DFT results

- Na2TlInCl4 in P2/m: r²SCAN+rVV10 (remark: doubtful) electron effective mass 0.62 electron masses